NaH4PO8S(001) slab [P21], terminated by H over O, O and P, from the bulk band edges by r²SCAN+rVV10 => ionization potential (IP) 7.4 eV